r2SCAN predicts that wurtzite GaN with 12.5% Ca and 12.5% Ge on the cation sublattice (0 GPa, Ga36Ca6Ge6N48 quasirandom supercell, single configuration) (remark: not checked against measurements) has an electromechanical coupling coefficient k_t² of 2.1 %.
r2SCAN+rVV10 predicts that wurtzite GaN with 16.7% Ca and 16.7% Zr on the cation sublattice (film orientation (0001), 0% biaxial strain, Ga32Ca8Zr8N48 simulation cell, one quasi-random structure) (remark: not checked against measurements) has an electromechanical coupling coefficient k_t² of 7.6 %.